Q: What does G0W0 from r²SCAN give for Ba<sub>2</sub>ZnAs<sub>2</sub> (Ibam, #72) (start: r²SCAN)?
A: The minimum direct G0W0 band gap (r2SCAN starting point) is 1.53 eV and the minimum direct gap minus fundamental gap from G0W0 on top of r2SCAN is 0.15 eV.

Q: What does G0W0 from r²SCAN give for CdAs<sub>2</sub> (I4<sub>1</sub>22, #98) (start: r²SCAN)?
A: The minimum direct G0W0 band gap (r2SCAN starting point) is 1.44 eV and the minimum direct gap minus fundamental gap from G0W0 on top of r2SCAN is 0.60 eV.

Task: estimate the G0W0 from r²SCAN result for Mg<sub>2</sub>CdO<sub>3</sub> (P-3m1, #164) (start: r²SCAN).
Answer: minimum direct G0W0 band gap (r2SCAN starting point) 4.53 eV and minimum direct gap minus fundamental gap from G0W0 on top of r2SCAN 0.12 eV

As measured, ZnSe (P63mc) has a band gap of 2.8 eV (wurtzite, 0 K, direct).
Q: What does G0W0 from r²SCAN give for wurtzite ZnSe (P63mc) (start: r²SCAN)?
A: The minimum direct G0W0 band gap (r2SCAN starting point) is 2.70 eV and the minimum direct gap minus fundamental gap from G0W0 on top of r2SCAN is 0.00 eV.

Experiment gives MgSe (zinc blende, F-43m) a band gap of 4.05 eV (300 K).
Task: estimate the G0W0 from r²SCAN result for B4 MgSe (start: r²SCAN).
Answer: minimum direct G0W0 band gap (r2SCAN starting point) 4.61 eV and minimum direct gap minus fundamental gap from G0W0 on top of r2SCAN 0.00 eV

Q: What does G0W0 from r²SCAN give for ordered MgTe<sub>0.8</sub>S<sub>0.2</sub> (I-4m2, #119) (start: r²SCAN)?
A: The minimum direct G0W0 band gap (r2SCAN starting point) is 3.93 eV and the minimum direct gap minus fundamental gap from G0W0 on top of r2SCAN is 0.00 eV.

Q: What does G0W0 from r²SCAN give for ZnHf<sub>2</sub>O<sub>5</sub> (Cmcm, #63) (start: r²SCAN)?
A: The minimum direct G0W0 band gap (r2SCAN starting point) is 6.23 eV and the minimum direct gap minus fundamental gap from G0W0 on top of r2SCAN is 0.05 eV.

Task: estimate the G0W0 from r²SCAN result for defect chalcopyrite CdGa2Te4 (I-4) (start: r²SCAN).
Answer: minimum direct G0W0 band gap (r2SCAN starting point) 2.23 eV and minimum direct gap minus fundamental gap from G0W0 on top of r2SCAN 0.00 eV

Task: estimate the G0W0 from r²SCAN result for AlGeO<sub>3</sub> (P-31m, #162) (start: r²SCAN).
Answer: minimum direct G0W0 band gap (r2SCAN starting point) 6.24 eV and minimum direct gap minus fundamental gap from G0W0 on top of r2SCAN 0.00 eV

Q: What does G0W0 from r²SCAN give for SrTa<sub>6</sub>O<sub>16</sub> (Amm2, #38) (start: r²SCAN)?
A: The minimum direct G0W0 band gap (r2SCAN starting point) is 4.85 eV and the minimum direct gap minus fundamental gap from G0W0 on top of r2SCAN is 0.66 eV.

Q: What does G0W0 from r²SCAN give for ZnAl<sub>2</sub>GeN<sub>4</sub> (I-42m, #121) (start: r²SCAN)?
A: The minimum direct G0W0 band gap (r2SCAN starting point) is 4.67 eV and the minimum direct gap minus fundamental gap from G0W0 on top of r2SCAN is 0.02 eV.

Q: What does G0W0 from r²SCAN give for ScInSe<sub>2</sub> (R-3m, #166) (start: r²SCAN)?
A: The minimum direct G0W0 band gap (r2SCAN starting point) is 1.90 eV and the minimum direct gap minus fundamental gap from G0W0 on top of r2SCAN is 1.00 eV.